First-principles data

We ran HSE on a neutral Li vacancy in LiMgFeO3 (space group C2) (36-atom cell) and found that its calculated widest gap in the density of states around EF is 2.316 eV, its calculated E_LUMO − E_HOMO is 0.000 eV, its net magnetic moment of the simulation cell (spin only) is 1 Bohr magnetons and its maximum local spin moment is 4.164 Bohr magnetons.
When O on the N site (O_N) in orthorhombic Ti₄GaN₂ (titanium gallium nitride) (space group Cmcm) (25% O-doped) is calculated with GGA-PBEsol, the DOS within ~0.4 eV of EF is 0.499 states/eV per atom.